Simulation summary

formula	space group	functional	result
Zr6CoZn2	P-62m	r²SCAN	formation energy per atom -0.19 eV/atom
monoclinic C<sub>3</sub>V<sub>2</sub>Zn<sub>3</sub>Zr<sub>4</sub>	C2/c	r²SCAN	number of 4d electrons per zirconium atom in filled states 3.1; centroid of the occupied Zr 4d PDOS (E<sub>F</sub> = 0) -2.50 eV; number of 3d electrons per vanadium atom in filled states 3.9; centroid of the occupied V 3d PDOS (E<sub>F</sub> = 0) -2.09 eV; number of 3d electrons per zinc atom in filled states 9.9; centroid of the occupied Zn 3d PDOS (E<sub>F</sub> = 0) -7.15 eV
tetragonal Al<sub>3</sub>Pd<sub>2</sub>Zn	P4/mmm	r²SCAN	bare Drude plasma energy 5.71 eV; smallest eigenvalue of the unscreened plasma frequency tensor 4.02 eV; energy of the lowest plasmon mode 17.55 eV; plasmonic FOM (−Re ε/Im ε) at 633 nm 0.32; total solar absorptance of an opaque surface 31 %; visible light transmittance of a 10 nm film 18 %
tetragonal Ag<sub>4</sub>MgY<sub>3</sub>	P4/mmm	r²SCAN	number of 4d electrons per yttrium atom in filled states 2.3; centroid of the occupied Y 4d PDOS (E<sub>F</sub> = 0) -1.92 eV; number of 4d electrons per silver atom in filled states 9.8; centroid of the occupied Ag 4d PDOS (E<sub>F</sub> = 0) -5.21 eV
tetragonal Ir<sub>3</sub>NiSi<sub>4</sub>Sr<sub>2</sub>	P-4m2	r²SCAN	on-site magnetic moment m_Ni 0.26 Bohr magnetons
orthorhombic CaN<sub>4</sub>ScZr<sub>2</sub>	Imma	r²SCAN	formation energy per atom -1.90 eV/atom
AgIn2AsS2	I-4m2	r2SCAN + spin-orbit coupling	valence-band spin splitting Δ<sub>v</sub> 2 meV; valence-band spin-splitting coefficient α 0.31 eV Å; CB spin splitting 2 meV; conduction-band spin-splitting coefficient α 0.37 eV Å
tetragonal Fe<sub>2</sub>MnNi	I4/mmm	r²SCAN	free-carrier plasma frequency 4.41 eV; RMS Fermi velocity 3.71 ×10⁵ m/s; ρλ 10.7 ×10⁻¹⁶ Ω m²; minimum plasma energy ħω_p 4.07 eV; highest plasma frequency ω<sub>p</sub> in any direction 4.57 eV; ρλ along the most favorable axis 10.2 ×10⁻¹⁶ Ω m²